| crystal | system | theory | remark | log10 of the defect diffusion coefficient in cm²/s at 100 °C, with the Fermi level at the CBM and trapping at charge -1 | log10 of the defect diffusion coefficient in cm²/s at 200 °C, with the Fermi level at the CBM and trapping at charge -1 | log10 of the defect diffusion coefficient in cm²/s at 300 °C, with the Fermi level at the CBM and trapping at charge -1 | log10 of the defect diffusion coefficient in cm²/s at 400 °C, with the Fermi level at the CBM and trapping at charge -1 |
|---|---|---|---|---|---|---|---|
| interstitial H in amorphous InGaZnO4 of low density (4.75 g/cm³) | 168-atom sample no. 3 | HSE06 (relaxed in HSE06) + transition-state theory with r²SCAN prefactors | a learned potential made the glass; the activation energy is too high, to judge by measurements | -23.4 | -18.8 | -15.7 | -13.6 |